Computed values

Within PBEsol on rescaled r2SCAN geometries, a free-standing 1.3 nm diameter [111] nanowire of RhSi [P213] (84 atoms per repeat, as Rh42Si42) (remark: partly reconstructed from the ideal cut) is found to have a Fermi-level DOS per atom of 0.425 states/(eV atom).

Within r2SCAN, an O atom (of a hydroxyl; neighbours Ga at 1.86 Å (which has 4 O), In at 2.11 Å (6 O); H at 1.001 Å; 1.0 Å from the defect) at interstitial H (charge -1; as a hydroxyl; nearest metals Ga at 2.2 Å, Ga at 2.3 Å, In at 2.7 Å, Ga at 3.3 Å and Ga at 3.6 Å) in amorphous ternary oxide containing indium and gallium in a mole ratio of 1 to 5 (remark: such values missed their lab check; a learned potential made the glass; the structure isn't a minimum in HSE06; it may ionize in a larger cell; metals trap two of the electrons, and in HSE06 such forms are almost never as stable as charge +1; the sign means little, as η is near 1) is found to have an electric quadrupole coupling constant C_Q of the O-17 nucleus of 5.40 MHz and a η (EFG) of 0.97.

A Cd atom occupying a Mg lattice site in periclase (MgO) (net spin moment: 1 μB for charge +1, 0 μB for charge 0) was studied in HISS (remark: this method missed its lab check), where its trap level E_t − E_v (+/0) equals 0.55 eV and its trap depth E_c − E_t (+/0) equals 7.26 eV.

Within r2SCAN molecular dynamics, the recoil ejection of CuBr from the surface of initially bare Cu(111), then modified (added Br: 4.6 per nm²) (kick along the outward normal to the group CuBr as a whole with ligands that it shared with its neighbours, which has 9 Cu-Cu and 2 Br-Cu bonds to the surface and whose Cu lies 2.02 Å below the highest atom, 0.66 nm² cell at 0 K, one trajectory after a recoil of 5.127 eV) is found to have a net spin moment inside the atomic spheres of the CuBr at 22.05 fs of 0.00 Bohr magnetons, a net spin moment inside the atomic spheres of the CuBr at 43.8 fs of 0.00 Bohr magnetons, a net spin moment inside the atomic spheres of the CuBr at 66.62 fs of 0.00 Bohr magnetons, a net spin moment inside the atomic spheres of the CuBr at 93.24 fs of 0.00 Bohr magnetons, a net spin moment inside the atomic spheres of the CuBr at 128.9 fs of 0.00 Bohr magnetons and a net spin moment inside the atomic spheres of the CuBr at 168.9 fs of 0.00 Bohr magnetons.